Relaxed structures from a DFT study of interstitial C near the interface of Al2O3 on 4H-SiC(0001)

They can include metastable forms and reference structures, such as a clean host or a free molecule. Learned potentials proposed many of the starting structures, and made any amorphous part.

A periodic cell (Al50C76H4O81Si75, charge -2), relaxed in r2SCAN:
286
Lattice="11.0974 0 0 -0.4268 11.0892 0 0.2194 0.2714 24.2736" pbc="T T T"
C 8.182 0.772 0.117
C 10.331 3.055 0.203
C 7.322 3.723 0.197
C 4.288 4.417 0.161
C 6.489 6.632 0.209
C 0.438 8.188 0.19
C 8.678 8.888 0.245
C 5.588 9.603 0.171
C 0.059 0.066 0.267
C 5.182 1.49 0.298
C 3.425 7.496 0.256
C 2.584 10.464 0.262
C 2.22 2.32 0.358
C 1.293 5.218 0.369
C 9.465 5.954 0.411
Si 4.743 6.166 0.741
Si 6.491 0.238 0.79
Si 8.612 2.494 0.774
Si 5.615 3.244 0.818
Si 6.895 8.375 0.775
Si 9.004 10.656 0.84
Si 0.466 1.814 0.857
Si 7.736 5.424 0.882
Si 1.703 6.996 0.852
Si 3.924 9.186 0.879
Si 0.876 9.874 0.866
Si 3.497 1.051 0.958
Si 2.644 4.033 0.983
Si 10.709 4.713 1.036
Si 9.919 7.673 0.968
C 6.482 0.26 2.71
C 8.613 2.485 2.709
C 5.614 3.233 2.727
C 4.745 6.193 2.685
C 6.919 8.403 2.699
C 9.035 10.629 2.741
C 3.484 1.024 2.804
C 0.503 1.764 2.756
C 2.629 3.992 2.829
C 7.744 5.437 2.77
C 1.761 6.935 2.76
C 9.894 7.67 2.825
C 3.9 9.17 2.757
C 0.925 9.889 2.76
C 10.729 4.704 2.867
Si 6.905 1.991 3.346
Si 5.2 7.912 3.342
Si 1.77 0.519 3.4
Si 9.882 1.262 3.378
Si 3.925 2.752 3.412
Si 0.923 3.471 3.442
Si 9.008 4.196 3.414
Si 6.03 4.959 3.366
Si 3.059 5.724 3.398
Si 0.073 6.441 3.446
Si 8.174 7.167 3.392
Si 2.199 8.656 3.398
Si 10.312 9.402 3.406
Si 7.331 10.124 3.365
Si 4.357 10.875 3.393
C 1.781 0.505 5.288
C 9.891 1.248 5.279
C 6.902 1.984 5.252
C 3.921 2.729 5.29
C 0.931 3.457 5.316
C 9.026 4.196 5.296
C 6.041 4.949 5.262
C 3.066 5.695 5.288
C 0.079 6.425 5.32
C 8.182 7.163 5.284
C 5.203 7.902 5.253
C 2.212 8.641 5.291
C 10.321 9.389 5.294
C 7.335 10.115 5.267
C 4.35 10.861 5.277
Si 6.483 0.258 5.9
Si 3.492 0.999 5.909
Si 0.502 1.727 5.926
Si 8.601 2.47 5.907
Si 5.631 3.221 5.899
Si 2.644 3.961 5.92
Si 10.74 4.692 5.927
Si 7.75 5.436 5.907
Si 4.775 6.18 5.906
Si 1.789 6.916 5.935
Si 9.89 7.661 5.926
Si 6.908 8.394 5.912
Si 3.928 9.133 5.907
Si 0.932 9.867 5.929
Si 9.038 10.611 5.922
C 6.481 0.248 7.778
C 3.495 0.989 7.784
C 0.509 1.71 7.804
C 8.601 2.46 7.784
C 5.633 3.213 7.778
C 2.649 3.943 7.796
C 10.746 4.679 7.798
C 7.765 5.429 7.782
C 4.783 6.167 7.787
C 1.8 6.893 7.812
C 9.901 7.651 7.8
C 6.917 8.384 7.799
C 3.936 9.128 7.79
C 0.941 9.845 7.81
C 9.043 10.598 7.812
Si 8.173 0.735 8.433
Si 5.206 1.485 8.415
Si 2.221 2.216 8.43
Si 10.313 2.942 8.412
Si 7.333 3.71 8.425
Si 4.357 4.439 8.434
Si 1.361 5.157 8.437
Si 9.472 5.93 8.437
Si 6.491 6.654 8.432
Si 3.516 7.405 8.434
Si 2.65 10.354 8.44
Si 0.512 8.111 8.46
Si 8.625 8.866 8.471
Si 5.645 9.614 8.453
Si -0.337 11.067 8.458
C 8.155 0.728 10.319
C 5.199 1.488 10.277
C 2.223 2.209 10.327
C 10.301 2.915 10.275
C 7.331 3.709 10.316
C 4.353 4.426 10.328
C 1.358 5.119 10.324
C 9.48 5.932 10.296
C 6.503 6.636 10.308
C 3.533 7.404 10.312
C 0.546 8.071 10.346
C 5.661 9.606 10.344
C 2.66 10.358 10.319
C 8.634 8.864 10.369
C -0.324 11.034 10.36
Si 3.512 0.994 10.933
Si 0.503 1.704 10.897
Si 8.582 2.45 10.867
Si 2.652 3.921 10.944
Si 10.705 4.654 10.915
Si 7.795 5.429 10.943
Si 4.803 6.16 10.928
Si 1.85 6.825 10.893
Si 9.023 10.601 10.936
Si 6.437 0.255 10.988
Si 5.632 3.192 10.964
Si 6.922 8.349 10.994
Si 3.954 9.137 10.975
Si 0.993 9.779 10.977
Si 9.928 7.637 11.079
H 0.498 1.729 12.373
H 4.797 6.139 12.417
O 8.47 2.442 12.531
O 10.501 4.556 12.482
O 2.078 6.669 12.511
O 6.215 0.378 12.614
O 3.591 1.078 12.592
O 5.618 3.114 12.595
O 2.74 3.899 12.618
O 7.898 5.446 12.598
O 6.965 8.143 12.592
O 3.98 9.312 12.573
O 1.112 9.553 12.589
O 8.966 10.767 12.566
C 9.857 7.777 12.97
Al 9.145 4.044 13.546
Al 8.054 7.081 13.476
Al 4.244 10.813 13.514
Al 9.497 1.171 13.718
O -0.067 7.082 13.658
Al 1.447 8.124 13.67
Al 6.729 2.272 13.798
Al 3.585 2.613 13.768
Al 2.591 5.364 13.846
Al 9.849 9.598 13.867
O 10.217 2.701 14.208
O 10.885 0.185 14.337
O 7.903 1.02 14.575
O 5.012 1.783 14.649
O 7.573 3.712 14.608
O 2.033 1.879 14.661
O 2.648 7.055 14.712
O 2.797 10.39 14.675
O 3.842 4.331 14.767
O 1.149 4.666 14.78
O 9.503 5.254 14.845
O 0.399 9.124 14.936
O 8.304 9.441 14.858
Al 1.073 11.029 14.855
Al 0.636 2.941 15.021
O 5.263 10.245 15.026
Al -0.033 5.971 15.054
O 7.591 6.878 15.221
Al 6.992 10.603 15.301
Al 7.869 5.114 15.724
Al 3.843 9.602 15.99
Al 8.004 8.373 16.302
Al 4.934 1.356 16.362
Al 4.418 4.405 16.431
O 0.742 6.837 16.482
Al 2.703 7.155 16.461
O 0.636 10.951 16.645
O 11.07 2.606 16.672
Al 0.315 8.608 16.701
O 6.236 4.505 16.802
O 4.458 7.959 16.802
O 2.244 8.892 16.834
O 6.485 1.542 17.043
O 7.177 9.942 16.962
O 4.085 2.786 17.133
O 9.602 8.421 17.132
O 3.65 11.057 17.078
O 8.984 5.126 17.244
O 3.168 5.555 17.262
Al 0.274 1.137 17.701
Al 6.916 3.053 17.744
O 7.235 7.386 17.725
Al 10.101 3.702 17.802
Al 1.995 10.589 17.768
Al 5.571 7.785 18.188
O 8.6 2.786 18.264
Al 8.71 6.533 18.308
O 1.983 1.233 18.383
O 0.361 4.553 18.531
O 9.614 11.147 18.46
Al 3.403 2.21 18.649
Al 1.952 5.209 18.556
O 0.507 9.059 18.57
Al 7.012 10.356 18.67
Al 9.827 9.205 18.949
O 5.48 9.452 18.943
O 10.767 2.265 19.156
O 2.624 3.653 19.343
O 2.602 10.076 19.331
Al 9.148 1.415 19.382
O 6.163 3.509 19.394
O 9.791 7.339 19.438
O 4.635 1.185 19.525
O 5.32 6.479 19.527
O 7.364 0.835 19.599
O 8.114 9.355 19.61
O 8.152 5.546 19.717
O 1.769 6.56 19.736
Al 4.244 10.454 19.683
Al 1.759 8.493 19.801
Al 1.022 3.032 19.928
Al 6.486 5.171 19.931
Al 5.973 2.046 20.438
O 3.415 8.259 20.575
Al 9.429 6.323 20.886
O 10.189 9.782 20.931
O 1.514 1.47 21.021
Al 4.388 6.957 21.047
O 9.6 1.208 21.206
O 0.689 4.208 21.196
Al 11.176 0.368 21.444
Al 1.482 5.865 21.445
Al 8.51 9.213 21.376
O 1.357 9.107 21.508
O 4.505 10.378 21.46
O 4.448 2.591 21.615
O 3.413 5.537 21.637
O 11.004 6.876 21.736
O 8.271 7.418 21.696
O 7.206 2.351 21.817
O 6.471 5.17 21.775
O 5.714 7.898 21.867
O 9.255 4.701 22.001
Al 3.01 9.379 22.039
O 7.272 10.374 21.985
Al 2.977 1.497 22.07
Al 8.262 0.955 22.374
Al 7.668 3.971 22.499
Al 6.882 6.801 22.549
Al -0.021 8.569 22.503
Al 5.75 9.619 22.471
Al 3.945 4.091 22.587
Al 10.848 4.19 22.708
O 2.725 11 23.019
O 0.364 0.296 23.116
O 3.494 8.062 23.107
O 9.363 9.136 23.105
O 2.606 2.845 23.168
O 1.211 5.274 23.222
H 5.371 1.754 23.478
H 9.743 6.272 23.598

A periodic cell (Al50C76H4O81Si75, charge +2), relaxed in r2SCAN:
286
Lattice="11.0974 0 0 -0.4268 11.0892 0 0.2194 0.2714 24.2736" pbc="T T T"
C 8.167 0.756 0.119
C 10.312 3.029 0.201
C 7.304 3.704 0.214
C 4.271 4.393 0.166
C 6.474 6.613 0.219
C 3.416 7.458 0.248
C 0.427 8.162 0.199
C 5.576 9.587 0.178
C 0.043 0.042 0.288
C 5.161 1.468 0.303
C 8.666 8.87 0.252
C 2.571 10.428 0.285
C 2.202 2.288 0.365
C 1.276 5.184 0.354
C 9.446 5.933 0.414
Si 4.729 6.141 0.746
Si 6.474 0.222 0.795
Si 8.594 2.474 0.781
Si 5.596 3.221 0.825
Si 1.691 6.963 0.843
Si 6.878 8.356 0.78
Si 8.985 10.639 0.846
Si 0.445 1.791 0.866
Si 7.718 5.403 0.891
Si 3.911 9.155 0.88
Si 0.858 9.849 0.878
Si 3.479 1.023 0.973
Si 2.625 4.006 0.984
Si 10.689 4.688 1.029
Si 9.901 7.65 0.972
C 6.455 0.245 2.718
C 8.588 2.466 2.718
C 5.588 3.212 2.736
C 4.721 6.173 2.689
C 6.892 8.388 2.701
C 9.006 10.615 2.746
C 3.459 1.004 2.818
C 0.477 1.746 2.766
C 2.605 3.969 2.831
C 7.718 5.417 2.777
C 1.738 6.912 2.753
C 9.867 7.653 2.827
C 3.876 9.147 2.759
C 0.899 9.871 2.768
C 10.704 4.682 2.863
Si 5.172 7.892 3.337
Si 1.742 0.503 3.403
Si 9.855 1.246 3.381
Si 6.88 1.974 3.351
Si 3.9 2.733 3.416
Si 0.899 3.452 3.434
Si 8.982 4.177 3.41
Si 6 4.939 3.361
Si 3.032 5.703 3.389
Si 0.048 6.42 3.428
Si 8.143 7.149 3.379
Si 2.172 8.635 3.388
Si 10.284 9.39 3.394
Si 7.302 10.109 3.362
Si 4.331 10.854 3.395
C 1.747 0.495 5.301
C 9.858 1.236 5.294
C 6.872 1.971 5.271
C 3.889 2.714 5.305
C 0.904 3.441 5.314
C 8.993 4.18 5.303
C 5.997 4.933 5.264
C 3.028 5.679 5.287
C 0.046 6.408 5.306
C 8.139 7.149 5.272
C 5.165 7.888 5.257
C 2.176 8.627 5.287
C 10.286 9.384 5.282
C 7.298 10.103 5.27
C 4.316 10.846 5.291
Si 6.45 0.245 5.901
Si 3.459 0.985 5.911
Si 0.468 1.721 5.922
Si 8.571 2.457 5.913
Si 5.597 3.207 5.899
Si 2.61 3.948 5.912
Si 10.715 4.673 5.896
Si 7.703 5.421 5.875
Si 4.731 6.168 5.894
Si 1.752 6.903 5.909
Si 9.852 7.654 5.862
Si 6.869 8.383 5.893
Si 3.887 9.117 5.898
Si 0.896 9.855 5.908
Si 8.998 10.596 5.906
C 9.852 7.646 7.726
C 6.444 0.238 7.799
C 3.457 0.978 7.806
C 0.47 1.716 7.826
C 8.571 2.449 7.828
C 5.597 3.204 7.798
C 2.609 3.937 7.809
C 10.72 4.667 7.786
C 7.705 5.419 7.762
C 4.723 6.161 7.794
C 1.748 6.889 7.802
C 6.869 8.379 7.798
C 3.881 9.113 7.801
C 0.895 9.835 7.804
C 8.997 10.58 7.813
Si 9.428 5.931 8.291
Si 8.14 0.711 8.446
Si 5.17 1.474 8.42
Si 2.189 2.212 8.436
Si 10.282 2.95 8.419
Si 7.296 3.705 8.415
Si 4.316 4.431 8.425
Si 1.334 5.166 8.415
Si 6.426 6.657 8.395
Si 3.446 7.394 8.429
Si 0.439 8.096 8.397
Si 8.591 8.835 8.427
Si 5.586 9.604 8.435
Si 2.599 10.343 8.431
Si 10.711 11.065 8.415
C 9.464 6.037 10.128
C 5.174 1.479 10.301
C 4.311 4.423 10.333
C 1.334 5.148 10.349
C 6.409 6.653 10.292
C 3.407 7.391 10.344
C 0.291 8.011 10.303
C 5.596 9.585 10.344
C 2.574 10.325 10.347
C 10.715 11.055 10.306
C 8.147 0.677 10.375
C 2.196 2.216 10.357
C 10.277 2.973 10.364
C 7.32 3.735 10.356
C 8.708 8.696 10.37
C 9.876 7.533 10.715
Si 10.694 4.744 10.787
Si 7.75 5.516 10.811
Si 0.488 1.693 10.897
Si 8.559 2.443 10.902
Si 5.598 3.202 10.946
Si 4.714 6.155 10.929
Si 0.84 9.763 10.881
Si 9.04 10.516 10.935
Si 6.403 0.221 10.985
Si 3.475 0.986 10.959
Si 2.621 3.935 10.962
Si 1.701 6.874 10.958
Si 6.878 8.342 10.96
Si 3.866 9.099 10.96
H 0.508 1.617 12.368
O 8.128 5.941 12.439
H 4.712 6.15 12.424
Si 9.613 6.722 12.369
O 10.44 5.189 12.459
O 0.817 9.558 12.537
O 6.187 0.258 12.612
O 3.62 1.085 12.632
O 8.498 2.48 12.572
O 5.589 3.149 12.61
O 2.728 3.985 12.646
O 1.775 6.861 12.637
O 6.76 8.33 12.572
O 3.708 9.205 12.623
O 9.153 10.634 12.596
O 9.505 7.925 13.474
Al 4.262 10.807 13.5
Al 10.425 9.596 13.644
Al 9.614 1.115 13.717
Al 3.879 2.807 13.657
Al 9.361 4.081 13.724
Al 2.085 8.521 13.688
Al 6.861 2.395 13.812
Al 2.588 5.455 13.945
Al 7.711 8.05 13.947
O 10.459 2.728 14.005
O 11.033 0.164 14.373
O 7.724 3.902 14.508
O 8.02 1.115 14.587
O 5.15 1.928 14.642
O 2.746 10.225 14.596
O 3.931 4.406 14.738
O 2.911 7.139 14.722
O 2.168 1.867 14.784
O 0.527 8.884 14.819
O 1.241 4.665 14.938
O 7.909 9.478 14.937
O 9.756 5.313 14.975
Al 1.216 11.222 14.955
Al 0.777 2.916 15.051
O 5.204 10.426 15.119
O 7.591 6.981 15.342
Al 6.911 10.906 15.583
Al 7.911 5.246 15.737
Al 0.106 5.581 16.004
Al 3.889 9.66 16.112
Al 4.923 1.403 16.308
Al 4.488 4.45 16.419
Al 2.848 7.226 16.497
Al 8.003 8.553 16.516
O 10.979 2.456 16.562
O 0.967 6.976 16.607
O 0.643 10.85 16.639
O 6.312 4.477 16.731
Al 0.386 8.705 16.657
O 6.545 1.482 16.886
O 4.551 8.046 16.878
O 2.339 8.964 16.85
O 3.546 11.178 17.027
O 4.156 2.829 17.139
O 9.68 8.599 17.11
O 7.264 10.123 17.143
O 3.271 5.587 17.248
O 8.971 5.168 17.26
O 0.397 4.753 17.628
Al 0.277 1.105 17.675
Al 6.904 3.003 17.714
Al 10.095 3.629 17.75
O 7.258 7.478 17.83
Al 1.971 10.551 17.856
O 8.592 2.75 18.184
Al 5.58 7.813 18.326
O 1.942 1.214 18.385
Al 1.931 5.207 18.433
Al 8.639 6.497 18.396
Al 3.39 2.2 18.597
O 0.572 9.099 18.582
O 9.714 11.247 18.575
Al 7.03 10.39 18.849
Al 9.89 9.195 19.002
O 5.495 9.496 19.023
O 10.788 2.541 19.111
O 2.46 3.623 19.221
Al 9.181 1.492 19.416
O 6.157 3.499 19.354
O 9.807 7.3 19.413
O 2.64 10.077 19.384
O 4.646 1.204 19.488
O 7.381 0.908 19.624
O 5.331 6.472 19.575
O 8.171 9.358 19.647
O 1.696 6.473 19.681
Al 4.253 10.493 19.747
O 8.141 5.496 19.756
Al 1.767 8.451 19.825
Al 6.467 5.142 19.976
Al 1.103 2.832 20.098
Al 5.963 2.075 20.462
O 3.397 8.186 20.568
Al 9.438 6.303 20.922
O 10.206 9.736 20.932
O 1.548 1.362 21.045
O 0.663 4.17 21.141
Al 4.385 6.931 21.134
O 9.651 1.232 21.2
Al 1.49 5.81 21.424
Al 8.524 9.195 21.424
Al 11.17 0.284 21.483
O 1.356 9.071 21.517
O 4.49 10.367 21.497
O 4.434 2.563 21.6
O 3.397 5.477 21.611
O 11.019 6.842 21.725
O 8.273 7.401 21.696
O 7.215 2.364 21.814
O 6.453 5.159 21.799
O 5.73 7.909 21.873
O 9.253 4.692 22.005
O 7.279 10.388 21.966
Al 3.017 1.426 22.129
Al 3.006 9.33 22.057
Al 8.277 0.969 22.38
Al 7.664 3.971 22.53
Al -0.004 8.51 22.537
Al 5.767 9.625 22.492
Al 3.929 4.059 22.609
Al 6.884 6.798 22.569
Al 10.838 4.159 22.707
O 2.709 10.94 23.043
O 0.354 0.304 23.139
O 3.491 7.975 23.081
O 9.368 9.122 23.11
O 2.6 2.798 23.166
O 1.209 5.218 23.199
H 5.36 1.731 23.482
H 9.715 6.249 23.6

A periodic cell (Al50C76H4O81Si75), relaxed in r2SCAN:
286
Lattice="11.0974 0 0 -0.4268 11.0892 0 0.2194 0.2714 24.2736" pbc="T T T"
C 8.165 0.771 0.118
C 10.31 3.044 0.202
C 7.303 3.72 0.213
C 4.27 4.408 0.165
C 6.473 6.63 0.22
C 3.413 7.475 0.249
C 0.423 8.177 0.195
C 8.662 8.886 0.246
C 5.572 9.603 0.174
C 0.042 0.055 0.285
C 5.16 1.485 0.303
C 2.57 10.444 0.284
C 2.2 2.303 0.362
C 1.275 5.201 0.355
C 9.445 5.949 0.412
Si 6.472 0.238 0.8
Si 8.592 2.49 0.787
Si 5.596 3.238 0.832
Si 4.727 6.157 0.752
Si 1.688 6.98 0.848
Si 6.877 8.373 0.784
Si 8.984 10.653 0.849
Si 0.444 1.805 0.867
Si 7.717 5.421 0.897
Si 3.908 9.172 0.884
Si 0.857 9.864 0.881
Si 3.478 1.039 0.975
Si 2.624 4.021 0.985
Si 10.689 4.706 1.034
Si 9.898 7.668 0.974
C 6.455 0.264 2.716
C 8.588 2.486 2.716
C 5.591 3.231 2.737
C 4.722 6.19 2.686
C 6.891 8.406 2.7
C 9.007 10.633 2.744
C 3.46 1.021 2.816
C 0.478 1.763 2.76
C 2.607 3.985 2.827
C 7.719 5.436 2.777
C 1.737 6.929 2.752
C 9.866 7.671 2.824
C 3.874 9.165 2.757
C 0.899 9.888 2.766
C 10.705 4.701 2.863
Si 5.17 7.91 3.344
Si 1.742 0.52 3.409
Si 9.856 1.267 3.386
Si 6.882 1.992 3.36
Si 3.904 2.75 3.422
Si 0.901 3.469 3.439
Si 8.984 4.197 3.42
Si 6.004 4.959 3.372
Si 3.034 5.72 3.394
Si 0.046 6.44 3.44
Si 8.144 7.17 3.392
Si 2.172 8.652 3.396
Si 10.283 9.406 3.405
Si 7.302 10.128 3.37
Si 4.332 10.871 3.402
C 5.162 7.907 5.249
C 1.749 0.512 5.298
C 9.86 1.263 5.286
C 6.878 1.991 5.272
C 3.899 2.73 5.303
C 0.91 3.459 5.308
C 8.998 4.204 5.304
C 6.006 4.955 5.269
C 3.034 5.695 5.281
C 0.045 6.431 5.31
C 8.141 7.173 5.276
C 2.175 8.643 5.285
C 10.284 9.404 5.284
C 7.298 10.125 5.265
C 4.319 10.863 5.29
Si 6.454 0.265 5.913
Si 3.462 1.001 5.918
Si 0.47 1.74 5.931
Si 8.577 2.483 5.929
Si 5.608 3.229 5.911
Si 2.619 3.963 5.915
Si 10.723 4.692 5.91
Si 7.714 5.448 5.898
Si 4.735 6.189 5.904
Si 1.755 6.915 5.919
Si 9.848 7.678 5.903
Si 6.863 8.405 5.905
Si 3.885 9.133 5.91
Si 0.894 9.871 5.918
Si 8.998 10.624 5.917
C 6.445 0.265 7.801
C 3.461 0.995 7.803
C 0.475 1.733 7.821
C 8.576 2.486 7.831
C 5.614 3.231 7.803
C 2.626 3.946 7.798
C 10.733 4.684 7.78
C 7.722 5.454 7.779
C 4.732 6.182 7.793
C 1.755 6.896 7.793
C 9.839 7.681 7.761
C 6.849 8.408 7.779
C 3.872 9.132 7.802
C 0.892 9.851 7.8
C 8.994 10.622 7.792
Si 9.453 5.958 8.336
Si 5.172 1.501 8.423
Si 2.191 2.225 8.435
Si 10.293 2.97 8.444
Si 7.315 3.75 8.442
Si 4.328 4.455 8.427
Si 1.347 5.168 8.417
Si 6.437 6.699 8.409
Si 3.448 7.407 8.444
Si 0.442 8.106 8.408
Si 2.587 10.358 8.435
Si 10.697 11.079 8.419
Si 8.141 0.748 8.464
Si 8.544 8.901 8.498
Si 5.576 9.632 8.454
C 9.541 5.962 10.157
C 5.158 1.529 10.299
C 2.196 2.219 10.349
C 4.335 4.451 10.329
C 1.379 5.112 10.331
C 6.416 6.728 10.294
C 0.413 7.991 10.278
C 8.395 9.017 10.283
C 2.523 10.344 10.344
C 10.678 11.063 10.299
C 8.105 0.809 10.38
C 10.301 2.96 10.376
C 7.34 3.831 10.387
C 3.433 7.389 10.352
C 5.488 9.661 10.356
Si 10.733 4.741 10.829
Si 7.796 5.647 10.826
Si 3.462 0.997 10.947
Si 0.482 1.68 10.895
Si 8.564 2.517 10.911
Si 5.622 3.248 10.932
Si 2.65 3.931 10.937
Si 4.746 6.191 10.925
Si 1.704 6.838 10.947
C 10.461 7.046 10.892
Si 6.825 8.467 10.944
Si 3.811 9.12 10.94
Si 0.789 9.751 10.861
Si 8.949 10.58 10.896
Si 6.386 0.28 10.973
H 0.544 1.597 12.37
H 4.741 6.148 12.424
Si 9.779 6.642 12.409
O 10.33 4.947 12.526
O 8.156 6.109 12.47
O 0.801 9.539 12.526
O 6.189 0.345 12.623
O 3.623 1.102 12.628
O 8.489 2.479 12.596
O 5.601 3.156 12.608
O 2.768 3.973 12.632
O 1.837 6.823 12.641
O 6.691 8.392 12.569
O 3.669 9.22 12.613
O 9.136 10.651 12.572
O 9.6 7.857 13.508
Al 4.243 10.812 13.477
Al 3.979 2.84 13.593
Al 10.398 9.541 13.604
Al 9.611 1.033 13.716
Al 9.352 3.942 13.746
Al 2.109 8.504 13.652
Al 6.866 2.294 13.773
Al 7.749 7.84 13.791
Al 2.604 5.443 13.909
O 10.451 2.609 14.061
O 10.541 11.152 14.419
O 7.709 3.818 14.54
O 8.008 1.023 14.586
O 5.158 1.902 14.647
O 2.756 10.202 14.604
O 3.957 4.402 14.723
O 2.926 7.122 14.724
O 2.103 1.743 14.849
O 0.57 8.909 14.818
O 7.937 9.309 14.828
O 1.269 4.606 14.932
O 9.766 5.186 15.025
Al 1.161 11.108 14.951
Al 0.778 2.846 15.066
O 5.206 10.349 15.053
O 7.608 6.886 15.302
Al 6.94 10.684 15.383
Al 7.921 5.172 15.735
Al 0.138 5.526 15.983
Al 3.886 9.639 16.073
Al 4.924 1.419 16.324
Al 4.477 4.441 16.41
Al 8.012 8.448 16.425
Al 2.847 7.211 16.486
O 10.968 2.443 16.598
O 0.963 6.95 16.58
Al 0.387 8.686 16.645
O 0.62 10.791 16.668
O 6.288 4.484 16.756
O 4.552 8.027 16.859
O 2.342 8.941 16.864
O 6.479 1.529 17.017
O 7.255 10.059 17.031
O 3.57 11.151 17.016
O 4.089 2.833 17.12
O 9.672 8.556 17.089
O 8.935 5.126 17.292
O 3.263 5.578 17.254
O 0.389 4.744 17.639
Al 0.271 1.071 17.667
Al 6.898 3.039 17.747
Al 10.087 3.613 17.76
O 7.252 7.447 17.799
Al 1.993 10.541 17.832
O 8.582 2.755 18.228
Al 5.585 7.815 18.296
O 1.937 1.192 18.374
Al 1.923 5.2 18.432
Al 8.622 6.474 18.391
Al 3.367 2.199 18.588
O 0.552 9.061 18.59
O 9.688 11.239 18.565
Al 7.034 10.404 18.739
Al 9.868 9.171 18.97
O 5.498 9.506 18.978
O 10.778 2.53 19.138
O 2.445 3.617 19.233
Al 9.171 1.484 19.424
O 6.139 3.517 19.383
O 9.784 7.291 19.408
O 2.641 10.067 19.372
O 4.622 1.212 19.495
O 7.375 0.883 19.627
O 5.326 6.49 19.575
O 8.149 9.368 19.608
O 1.689 6.464 19.683
Al 4.259 10.499 19.719
O 8.123 5.504 19.775
Al 1.754 8.454 19.82
Al 6.449 5.157 19.987
Al 1.089 2.836 20.111
Al 5.961 2.068 20.452
O 3.375 8.18 20.577
Al 9.425 6.313 20.921
O 10.188 9.736 20.921
O 1.546 1.363 21.046
Al 4.38 6.939 21.131
O 9.646 1.224 21.207
O 0.655 4.178 21.151
Al 1.485 5.817 21.423
Al 8.505 9.208 21.393
Al 11.168 0.277 21.479
O 1.343 9.097 21.513
O 4.487 10.362 21.474
O 4.439 2.567 21.609
O 3.398 5.481 21.611
O 11.011 6.856 21.719
O 8.26 7.416 21.688
O 7.216 2.37 21.809
O 6.441 5.172 21.81
O 5.721 7.918 21.874
O 9.246 4.706 22.009
Al 2.999 9.34 22.048
O 7.272 10.393 21.966
Al 3.019 1.436 22.125
Al 8.273 0.972 22.382
Al 7.657 3.979 22.531
Al -0.017 8.526 22.534
Al 5.758 9.635 22.489
Al 3.934 4.066 22.611
Al 6.878 6.812 22.573
Al 10.831 4.178 22.715
O 2.72 10.952 23.038
O 0.359 0.304 23.134
O 3.483 7.991 23.082
O 9.357 9.133 23.101
O 2.596 2.811 23.16
O 1.205 5.238 23.198
H 5.36 1.749 23.483
H 9.713 6.266 23.599
